Calculated properties

- shorted metal-ferroelectric-metal structure of Pca2_1 HfO2(001) with Rh(110) as top and bottom electrodes, 8 cation planes thick, fcc Rh strained to fit the film, abrupt single-domain model, polarization counted from cubic fluorite, polarized from bottom to top, with one O moved from the film's outermost layer into the electrode at the top interface, one per 79 Å², neutral cell: PBEsol with a finer k-mesh on r²SCAN+rVV10 geometries (remark: the same calculation in r2SCAN+rVV10 missed its lab check; includes a slide or shear of the stack) O transfer energy from the film into the electrode 3.75 eV
- shorted metal-ferroelectric-metal structure of Pca2_1 HfO2(001) with Mo(110) as top and bottom electrodes, 8 cation planes thick, bcc Mo strained to fit the film, abrupt single-domain model, polarization counted from cubic fluorite, polarized from bottom to top, with one O moved from the film's outermost layer into the electrode at the bottom interface, one per 79 Å², neutral cell: RPBE on r²SCAN+rVV10 geometries (remark: the same calculation in r2SCAN+rVV10 missed its lab check) O transfer energy from the film into the electrode 2.95 eV
- ferroelectric Pca2_1 HfO2(001) film sandwiched between O-terminated RuO2(100) electrodes under short-circuit conditions, 8 cation planes thick, rutile RuO2 strained to fit the film, abrupt single-domain model, polarization counted from cubic fluorite, polarized from bottom to top, with one O moved from the film's outermost layer into the electrode at the bottom interface, one per 79 Å², neutral cell: LDA on r²SCAN+rVV10 geometries (remark: the same calculation in r2SCAN+rVV10 missed its lab check; an electrode reconstructed) O transfer energy from the film into the electrode 3.81 eV